We ran LAK ΔSCF on r2SCAN geometries on an O atom (neighbours Zn at 1.88 Å (which has 3 O), Zn at 1.98 Å (4 O), Zn at 2.05 Å (4 O), Zn at 2.12 Å (4 O); 2.34 Å from the defect) at an O vacancy (charge +2; the missing O was bonded to 2 In and 2 Zn; nearest metals Zn at 2.2 Å, In at 2.3 Å, In at 2.4 Å, Zn at 2.5 Å and Zn at 3.4 Å) in amorphous InGaZnO4 (remark: not checked against measurements; a learned potential made the glass; without the cell's charged background, about 0.2 eV higher per unit of positive charge) and found that its O 1s core-level binding energy shift relative to the O average in the defect-free film is 0.33 eV.
When the gas-phase ion-pair formation e⁻ + MoO2(NH2) → MoO2⁺ + NH2⁻ + e⁻ is calculated with CCSD(T)//ωB97X-D3(BJ) (remark: not checked against measurements; some of this molecule's thresholds have a large triples correction), the 0 K thermochemical limit for the reaction is 12.00 eV.
When an N atom (in C10H24MoN3; bonded to C and Mo; one of 2 alike) of the adsorbed product of the step Si-H* + Mo(NtBu)2(NMe2)2 → Si-Mo(NtBu)2(NMe2)* + HNMe2 on Si(100)-(2×1):H with H–Si–Si–H dimers (adsorbed at an areal density of 0.85/nm²) is calculated with HSE06 ΔSCF on r2SCAN+rVV10 geometries (remark: its lab check passed, but had no case like this; the product may have lower forms), the nitrogen 1s ionisation energy referred to the adsorbate-free surface's vacuum level after calibration against a single measured line is 401.90 eV.
We ran LAK + Boltzmann transport with a constant mean free path on Ca4 Ge3 Ni4 (space group Cmcm, orthorhombic) (structure optimized with r2SCAN, axes chosen so that c > b > a) (remark: not checked against measurements) and found that its transverse orbital magnetoresistance Δρ/ρ at Bλ = 100 T nm (averaged over three axes) is 4.2 %, its transverse orbital magnetoresistance Δρ/ρ at Bλ = 1000 T nm (averaged over three axes) is 82 %, its three-axis-averaged longitudinal orbital magnetoresistance at Bλ = 100 T·nm is 3.4 % and its three-axis-averaged longitudinal orbital magnetoresistance at Bλ = 1000 T·nm is 38 %.